Calculated properties

a ferroelectric Pca2_1 Hf$_{0.5}$Zr$_{0.5}$O$_{2}$(001) film sandwiched between N-terminated TiN(111) electrodes under short-circuit conditions (8 cation planes thick, ordered alloy, rock-salt TiN strained to fit the film, abrupt single-domain model, polarization counted from cubic fluorite, with 1/2 H added for each outermost cation at its top interface, polarized away from the top interface, planes counted from the interface that the polarization points away from) was studied in r²SCAN+rVV10 (remark: not checked against measurements; an electrode reconstructed), where its polar cation–anion off-centring along the film normal in cation layer 2 equals 0.43 Å, its polar cation–anion off-centring along the film normal in cation layer 3 equals 0.39 Å, its polar cation–anion off-centring along the film normal in cation layer 4 equals 0.40 Å, its polar cation–anion off-centring along the film normal in cation layer 5 equals 0.40 Å, its polar cation–anion off-centring along the film normal in cation layer 6 equals 0.42 Å and its polar cation–anion off-centring along the film normal in cation layer 7 equals 0.42 Å.
the decomposition of surface-bound BCl$_{2}$ to surface-bound BCl and chlorine adatom on Rh(100) was studied in optB88-vdW//rev-vdW-DF2 (remark: the same calculation in rev-vdW-DF2 missed its lab check; no saddle was found on the path), where its E$_{max}$(proposed path) − E(adsorbed reactant) equals 0.21 eV.
Sb incorporated on the Al sublattice in Ga$_{7}$AlAs$_{8}$ (space group No. 216) (atomically ordered alloy) was studied in r2SCAN, where its Bader charge of the Sb atom in charge state +2 equals 0.58 e, its Bader charge of the Sb atom in charge state +1 equals 0.58 e and its Bader charge of the Sb atom in charge state 0 equals 0.58 e.
Within r²SCAN+rVV10, a C atom (bonded to H, N and 2 C; one of 2 alike) of intact adsorbed SiH3(NiPr2) on F-terminated m-HfO$_{2}$($\bar{1}$11) (18.3 F nm⁻²) (θ = 0.76 nm⁻²) (remark: the surface is metastable, as it has a lower form; a bond of the surface opens) is found to have a bond distance R(C–H) of 1.09 Å, a bond distance R(C–N) of 1.48 Å, a bond length d(C-C) of 1.53 Å and a vertical distance above the highest heavy atom of the adsorbate-free surface of 3.1 Å.
Within PBEsol, the band of the scissor of NH2 bonded to Ga (2 modes per cell) at the reacting site after the step N-H* + HfCl4 → N-HfCl3* + HCl on GaN(10$\bar{1}$0) surface with each top-layer Ga capped by one NH$_{2}$ and each top-layer N by one H (lateral cell size 1.0 nm²) (remark: not checked against measurements; the product may have lower forms; rough, from few k-points) is found to have an in-plane IR intensity per cell (x + y) of 35 km/mol.
Mg diffusing by the vacancy mechanism in hafnium diboride (HfB$_{2}$) (space group No. 191) (substitutional on the Hf site, paired with V_Hf) was studied in PBEsol on r²SCAN geometries (remark: the same calculation in r2SCAN missed its lab check; may not be converged with the cell's size), where its diffusion activation energy at constant vacancy concentration equals 6.24 eV.
O at the Σ5 symmetric tilt GB in bcc W with boundary plane (310) and tilt axis [001] (at interstitial sites, 1.26 atoms nm⁻² of solute) was studied in r²SCAN + Landauer transport (remark: this method missed its lab check on pure metals' clean boundaries; may not be converged), where its segregation-induced change in GB specific resistance equals 0.21 fΩ m², its resistance–area product (RA) equals 1.35 fΩ m², its mean electron reflectance equals 54.0 % and its area-normalized Landauer conductance equals 0.4010 ×10¹⁵ S/m².
Within HSE06-D3(BJ)//r²SCAN+rVV10 with a CCSD(T) cluster correction, the reaction O-SiHMe2* + NH3 → O-SiMe2(NH2)* + H2 (co-reactant's ligand exchange; following O-H* + SiH2Me2 → O-SiHMe2* + H2; the grafted Si is bonded to one O of the surface) on α-cristobalite SiO$_{2}$(101) with a single-silanol surface concentration of 4.9 × 10¹⁴ cm⁻² (periodic cell with a 1.63 nm² cross section) (remark: r2SCAN+rVV10 missed its lab check on barriers) is found to have an energy barrier relative to the adsorbed reactants of 1.63 eV, a transition-state energy relative to the separated reactants of 0.97 eV and a reverse energy barrier from the product state before desorption of 1.89 eV.